Simulation summary

1. Rh2In2Sn (space group P-3m1): LDA (VWN) density of states within about 0.2 eV of the Fermi level 0.457 states/eV per atom